Co3Si in Fm-3m
functional: r2SCAN
net magnetic moment: 1.1 μB/atom

LiRu2As in Fm-3m
functional: r2SCAN
mean ε2 of the transitions between bands from 800 to 2500 nm: 8.3
mean absorption of a small sphere in water from 700 to 1350 nm: 7.8 μm² per μm³
mean absorption of a small sphere in water from 400 to 700 nm: 16.1 μm² per μm³